First-principles data

formula  space group  functional  valence-band spin splitting Δv [meV]  linear spin-splitting coefficient for holes [eV Å]  conduction-band spin splitting Δc [meV]
MgTlTeI  P3m1  r2SCAN+SOC  0.00  0.09  560